| Crystal | Symmetry | Method | Remark | Formation energy [eV per atom] |
|---|---|---|---|---|
| ordered Ba0.5Ca0.5ZrO3 | P4/mmm | WC | doubtful: it includes the strain energy of another functional's geometry | -3.31 |